{"formula": "CuS2 on ZnTe(001)", "xc": "DFT (r2SCAN)", "interface energy [J/m2]": -0.49}
{"formula": "film of HfIr3 on InAlAs2(001)", "xc": "DFT (r2SCAN)", "interface energy [J/m2]": 0.82}
{"formula": "film of Ag3Sb on β-Ga2O3(001)", "xc": "DFT (r2SCAN)", "interface energy [J/m2]": 1.43}
{"formula": "Er on InAlP2(001)", "xc": "DFT (r2SCAN)", "interface energy [J/m2]": -2.62}
{"formula": "film of VIr on c-BN(001)", "xc": "DFT (r2SCAN)", "interface energy [J/m2]": 3.36}
{"formula": "film of Mo3Si on Si(001), with interfacial F", "xc": "DFT (r2SCAN)", "interface energy [J/m2]": 0.52}
{"formula": "film of Ni3Si on Si(001), with interfacial Cl", "xc": "DFT (r2SCAN)", "interface energy [J/m2]": 0.82}
{"formula": "ZrCr2 on N-terminated diamond(001)", "xc": "DFT (r2SCAN)", "interface energy [J/m2]": 1.79}
{"formula": "film of PtBi2 on 6H-SiC(0001)", "xc": "DFT (r2SCAN)", "interface energy [J/m2]": 1.34}
{"formula": "TiCr2 on AlGaN2(000-1)", "xc": "DFT (r2SCAN)", "interface energy [J/m2]": 0.03}
{"formula": "film of WSi2 on 6H-SiC(0001)", "xc": "DFT (r2SCAN)", "interface energy [J/m2]": 2.44}
{"formula": "film of BaGe on 6H-SiC(0001)", "xc": "DFT (r2SCAN)", "interface energy [J/m2]": 1.94}